Simulation summary

formula, case, functional, remark, result
"thermal ALD of ZrSi2 on Si-terminated ZrSi2(021) (axes c < a < b) from ZrCpCl3, then Si2Cl6, then H2", "doses: 10 Pa for 2 s then 100 Pa for 10 s then 100 Pa for 10 s, with 5 s purges", a mean-field microkinetic model on rev-vdW-DF2 (worse than guessing on published processes), "this model missed its lab check; the model has no sink for the precursor's carbon, so any that stays limits growth; no growth of ZrSi2, with solid ZrCl3 favoured; that may be false, as this functional puts deposition too far uphill", "net GPC (Si, 100 °C) 0.0085 atoms/nm²; net GPC (Zr, 100 °C) 0.00 atoms/nm²; net GPC (Si, 200 °C) 0.00 atoms/nm²; net GPC (Zr, 200 °C) 0.00 atoms/nm²"
TiCl4/SiH2I2 thermal ALD process for TiSi on Si-terminated TiSi(210) (b < c < a setting), "doses: 10 Pa for 2 s then 100 Pa for 10 s, with 5 s purges", a mean-field microkinetic model on r2SCAN+rVV10//rev-vdW-DF2 (worse than guessing on published processes), "this model missed its lab check; some by-products' volatility is assumed; no growth of TiSi; that may be false, as this functional puts deposition too far uphill", "net GPC (Si, 400 °C) 0.00 atoms/nm²; net GPC (Ti, 400 °C) 0.00 atoms/nm²"
"thermal ALD of TiSi2 on Si/Ti-terminated C54-TiSi2(131) (axes a < b < c) from TiCpCl3, then SiCl4, then H2", "doses: 10 Pa for 2 s then 100 Pa for 10 s then 100 Pa for 10 s, with 5 s purges", a mean-field microkinetic model on RPBE//rev-vdW-DF2 (worse than guessing on published processes), "this model missed its lab check; the model has no sink for the precursor's carbon, so any that stays limits growth; some by-products' volatility is assumed; no growth of TiSi2, with solid TiC favoured; that may be false, as this functional puts deposition too far uphill; not yet steady", "net GPC (Si, 400 °C) 0.017 atoms/nm²; net GPC (Ti, 400 °C) 0.029 atoms/nm²"
"thermal ALD of Ti5Si3 on Si/Ti-terminated Ti5Si3(0001) from TiCl4, then SiH3CH3", "doses: 10 Pa for 2 s then 100 Pa for 10 s, with 5 s purges", a mean-field microkinetic model on RPBE//rev-vdW-DF2 (worse than guessing on published processes), "this model missed its lab check; saturation is unsure, as dense layers rebuild the surface; no growth of Ti5Si3; that may be false, as this functional puts deposition too far uphill", "net GPC (Si, 100 °C) 0.00 atoms/nm²; net GPC (Ti, 100 °C) 0.00 atoms/nm²"